Task: estimate the transition-state theory on r²SCAN+rVV10 result for the reaction H2(g) + Cl* → H* + HCl(g) (exchange with a surface group; the two bonds swap partners) at a surface Si atom on Si(001)-(2×1)-Cl surface with the in-plane lattice strained −3.0% from its unstrained value (2.22 nm² cell) (remark: not checked against measurements).
Answer: log10 of the rate of crossing the barrier in s⁻¹ (from the gas at 1 Torr, per free site, 400 °C) -11.5, log10 of the rate of crossing the barrier in s⁻¹ (from the gas at 1 Torr, per free site, 600 °C) -7.9, log10 of the rate of crossing the barrier in s⁻¹ (from the gas at 1 Torr, per free site, 800 °C) -5.6 and log10 of the rate of crossing the barrier in s⁻¹ (from the gas at 1 Torr, per free site, 1000 °C) -4.1

Q: What does transition-state theory on ωB97M-V//r²SCAN+rVV10 with a CCSD(T) cluster correction give for the etch step (*O)3Si(OH) + FNO(g) → (*O)3SiF + OH(NO)(g) (FNO replacing OH) on α-cristobalite SiO2(101) with 4.9 Q3 silanols per nm² (1.63 nm² cell) (remark: r2SCAN+rVV10 missed its lab check on barriers; a lower path may exist)?
A: The log10 of the rate of crossing the barrier in s⁻¹ (from the gas at 1 Torr, per free site, 25 °C) is -7.0, the log10 of the rate of crossing the barrier in s⁻¹ (from the gas at 1 Torr, per free site, 250 °C) is -3.6, the log10 of the rate of crossing the barrier in s⁻¹ (from the gas at 1 Torr, per free site, 600 °C) is -1.7, the log10 of the rate constant of crossing the barrier in s⁻¹ (from the adsorbed state, 25 °C) is -2.4, the log10 of the rate constant of crossing the barrier in s⁻¹ (from the adsorbed state, 250 °C) is 3.7 and the log10 of the rate constant of crossing the barrier in s⁻¹ (from the adsorbed state, 600 °C) is 6.9.